[HSE] Ge5Si (R32), neutral native Si interstitial, 48-atom cell, Ge-rich (remark: doubtful: it includes the strain energy of another functional's geometry): energy of formation = 4.00 eV
[r2SCAN+D4] ordered Ga0.5Al0.5P (P2_1/m), (001) surface, 19.3 Å film: electron affinity (EA) = 3.88 eV